Calculated properties

According to HSE12s, Sc$_{3}$InN$_{4}$ (Pm-3m, cubic) (P = 5 GPa) has a theoretical lowest direct bandgap of 1.943 eV.